DFT results

[DFT (PBEsol)] cubic AuRhMg2 in Fm-3m, neutral Rh-on-Mg antisite defect (Rh_Mg), 32-atom cell, from the pure elements: defect formation enthalpy ΔHf = 1.75 eV
[DFT (PBEsol)] hexagonal Ca3AsP2 in P-62m, neutral Ca vacancy (V_Ca) (site 1 of 2), 36-atom cell, from the pure elements: defect formation enthalpy ΔHf = 3.99 eV
[r2SCAN meta-GGA] RbCuCl3 in I4/mmm, neutral Rb vacancy, 40-atom cell, from the pure elements: defect formation enthalpy ΔHf = 5.01 eV
[SevenNet-0 (machine-learned potential)] monoclinic Zn4HgS3Te2 in Cm, neutral Zn vacancy (V_Zn) (next to 4 S), 30-atom cell, from the pure elements: defect formation enthalpy ΔHf = 1.88 eV
[DFT-LDA] monoclinic ordered Ga0.375Al0.625As in Cm, neutral As-on-Ga antisite defect (As_Ga) (site 2 of 2), 64-atom cell, from the pure elements (remark: doubtful: it includes the strain energy of another functional's geometry): defect formation enthalpy ΔHf = 1.93 eV
[HSE06 hybrid DFT] BeCdSSe in P3m1, neutral Cd vacancy, 36-atom cell, from the pure elements (remark: doubtful: it includes the strain energy of another functional's geometry): defect formation enthalpy ΔHf = 2.37 eV
[DFT (PBEsol)] monoclinic Zr2Hf3C2N3 in Cm, neutral Zr vacancy (V_Zr) (next to 6 N), 30-atom cell, from the pure elements: defect formation enthalpy ΔHf = 3.90 eV
[PET-OMAD-S (machine-learned potential)] orthorhombic Rh2MgSi in Cmcm, neutral Rh vacancy (V_Rh), 24-atom cell, from the pure elements: defect formation enthalpy ΔHf = 2.00 eV
[SevenNet-0 (machine-learned potential)] tetragonal NbZr5CN5 in P4/mmm, neutral Nb-on-Zr antisite defect (Nb_Zr) (next to 1 C and 5 N), 48-atom cell, from the pure elements: defect formation enthalpy ΔHf = 1.31 eV
[r²SCAN+rVV10] tetragonal Co2FeS4 in I4_1/amd, neutral S vacancy (V_S), 28-atom cell, from the pure elements (remark: doubtful: the cells may be in different spin or electronic states, so their differences needn't come from the stated change): defect formation enthalpy ΔHf = 0.73 eV
[DFT (PBEsol)] Ca5CoO6 in C2/m, neutral Ca interstitial, 36-atom cell, from the pure elements: defect formation enthalpy ΔHf = 0.07 eV
[TM] hexagonal CuCoSr2P2 in P-6m2, neutral Sr vacancy (V_Sr), 24-atom cell, from the pure elements (remark: doubtful: it includes the strain energy of another functional's geometry): defect formation enthalpy ΔHf = 3.40 eV
[r2SCAN meta-GGA] tetragonal Zn2MnBa2As2O2 in I4/mmm, neutral Ba-on-Mn antisite defect (Ba_Mn), 36-atom cell, from the pure elements: defect formation enthalpy ΔHf = -0.17 eV
[AM05] trigonal CuNi3Ti2 in P-3m1, neutral Ni-on-Ti antisite defect (Ni_Ti), 36-atom cell, from the pure elements (remark: doubtful: it includes the strain energy of another functional's geometry): defect formation enthalpy ΔHf = 0.17 eV
[DFT (PBEsol)] rock-salt KCl in Fm-3m, neutral Cl vacancy, 32-atom cell, K-rich: defect formation enthalpy ΔHf = 0.47 eV
[r²SCAN+D4] vacancy-ordered double perovskite Rb2TeI6 in P4/mnc, neutral I-on-Te antisite defect (I_Te), 36-atom cell, from the pure elements (remark: doubtful: it includes the strain energy of another functional's geometry): defect formation enthalpy ΔHf = 1.92 eV
[r2SCAN meta-GGA] BaTiAs2O8 in P-3, neutral Ti-on-As antisite, 36-atom cell, from the pure elements: defect formation enthalpy ΔHf = -2.82 eV
[HSE06 hybrid DFT] In7PAsSb5 in P1, neutral As-on-Sb antisite (site 3 of 5), 28-atom cell, from the pure elements (remark: doubtful: it includes the strain energy of another functional's geometry): defect formation enthalpy ΔHf = -0.15 eV
[rVV10] monoclinic CoCNO2H5Cl2 in C2/c, neutral O vacancy (V_O), 48-atom cell, from the pure elements (remark: doubtful: the cell isn't fully relaxed): defect formation enthalpy ΔHf = 3.67 eV
[HSE06 hybrid DFT] HCrO2 in Cc, neutral Cr vacancy, 32-atom cell, from the pure elements (remark: doubtful: it includes the strain energy of another functional's geometry): defect formation enthalpy ΔHf = 8.66 eV
[r2SCAN meta-GGA] tetragonal Ni2Pd2GeSi in P4mm, neutral Ge-on-Pd antisite defect (Ge_Pd) (next to 4 Ge, 4 Ni, 4 Pd and 1 Si), 24-atom cell, from the pure elements: defect formation enthalpy ΔHf = 3.01 eV
[DFT (PBEsol)] orthorhombic Cu3Pd13 in Amm2, neutral interstitial C (C_i), 32-atom cell, Pd-rich: defect formation enthalpy ΔHf = 0.45 eV
[MACE-MPA-0 (machine-learned potential)] ScHf3Zn8 in P3m1, neutral Zn vacancy (site 4 of 4), 36-atom cell, from the pure elements: defect formation enthalpy ΔHf = 1.67 eV
[DFT (PBEsol)] monoclinic LaSe2 in C2/m, neutral interstitial F (F_i), 24-atom cell, Se-rich: defect formation enthalpy ΔHf = -2.23 eV
[r²SCAN+SOC] tetragonal Zn4PdHf in P4/mmm, neutral Pd-on-Zn antisite defect (Pd_Zn) (8-fold site), 24-atom cell, from the pure elements: defect formation enthalpy ΔHf = -0.37 eV
[BEEF-vdW] monoclinic Zn8CuHf3 in Cm, neutral Zn vacancy (V_Zn) (site 4 of 4), 36-atom cell, from the pure elements (remark: doubtful: it includes the strain energy of another functional's geometry): defect formation enthalpy ΔHf = 0.61 eV
[DFT (PBEsol)] In3GaP2Sb2 in R3m, neutral Ga-on-In antisite (next to 4 P), 32-atom cell, from the pure elements: defect formation enthalpy ΔHf = 0.00 eV
[r²SCAN+rVV10] tetragonal In3Mg5Sr2 in P-4m2, neutral Sr self-interstitial (Sr_i), 30-atom cell, from the pure elements (remark: doubtful): defect formation enthalpy ΔHf = 0.08 eV
[SOGGA] tetragonal InAuMg2 in P4/mmm, neutral Au vacancy (V_Au), 32-atom cell, from the pure elements (remark: doubtful: it includes the strain energy of another functional's geometry): defect formation enthalpy ΔHf = 1.16 eV
[HSE06 hybrid DFT] tetragonal Al8NiZr2 in P4/mmm, neutral Zr vacancy (V_Zr), 33-atom cell, from the pure elements (remark: doubtful: it includes the strain energy of another functional's geometry): defect formation enthalpy ΔHf = 1.95 eV
[PET-OMat-S (machine-learned potential)] orthorhombic MoCaSr2N4 in Pmn2_1, neutral Sr self-interstitial (Sr_i), 32-atom cell, from the pure elements: defect formation enthalpy ΔHf = 2.30 eV
[r²SCAN+D3(BJ)+SOC] tetragonal GaZn2Sc3 in P4/mmm, neutral interstitial H (H_i), 24-atom cell, from the pure elements (remark: doubtful: it includes the strain energy of another functional's geometry): defect formation enthalpy ΔHf = -0.28 eV